Simulation summary

According to r²SCAN, the H_i-C_i complex in 4H-carborundum (4H polytype, charge -1, C1 symmetry, atom: the defect's C, with 1 H, 1 C and 2 Si as neighbours) (remark: further local modes may be missing) has a single-atom (Einstein) wavenumber (stiffest axis, with all other atoms held) of 1124 cm-1, a single-atom (Einstein) wavenumber (middle axis, with all other atoms held) of 990 cm-1 and a single-atom (Einstein) wavenumber (softest axis, with all other atoms held) of 663 cm-1. According to RPBE at r2SCAN's lattice, the O_i-Vac_Si complex in β-trisilicon tetranitride [No. 176] (charge -3, Cs symmetry, atom: the defect's O, with 1 N as neighbours) (remark: the defect has a further local mode, which wasn't calculated) has a single-atom (Einstein) wavenumber (stiffest axis, with all other atoms held) of 764 cm-1. At the r²SCAN level, interstitial N next to interstitial N in monoclinic HfO2 [P21/c] (charge +4, Ci symmetry, atom: one of the defect's two N, with 2 O, 1 N and 4 Hf as neighbours) shows a single-atom (Einstein) wavenumber (stiffest axis, with all other atoms held) of 858 cm-1, a single-atom (Einstein) wavenumber (middle axis, with all other atoms held) of 750 cm-1 and a single-atom (Einstein) wavenumber (softest axis, with all other atoms held) of 684 cm-1. At the r²SCAN level, the K_i-B_Si complex in alpha-quartz silicon dioxide (charge 0, C1 symmetry, atom: the defect's B, with 4 O as neighbours) (remark: the structure may be metastable in r2SCAN) shows a single-atom (Einstein) wavenumber (stiffest axis, with all other atoms held) of 961 cm-1, a single-atom (Einstein) wavenumber (middle axis, with all other atoms held) of 829 cm-1 and a single-atom (Einstein) wavenumber (softest axis, with all other atoms held) of 721 cm-1. According to HSE06 at r2SCAN's lattice, the Si_i-Sn_Si complex in diamond cubic elemental silicon (charge +2, C2v symmetry, atom: the defect's Si, with 9 Si and 1 Sn as neighbours) has a single-atom (Einstein) wavenumber (stiffest axis, with all other atoms held, 64-site cell, one k-point) of 252 cm-1.